First-principles data

According to r²SCAN+rVV10, Pm-3m AuZn(110) on Fm-3m RbCl(100) has a minimum interfacial distance of 2.53 Å and an interface dipole of 1.84 eV.